An O atom (bonded to 1 Ga and 2 Zn; 3.82 Å from the defect) at interstitial H (charge +1; as a hydroxyl; nearest metals Zn at 2.3 Å, Zn at 2.6 Å, Zn at 2.6 Å, Zn at 2.7 Å and Ga at 2.8 Å) in am-InGaZnO4 was studied in HSE06 on r²SCAN geometries (remark: such values missed their lab check; a learned potential made the glass), where its ¹⁷O C_Q equals 5.33 MHz.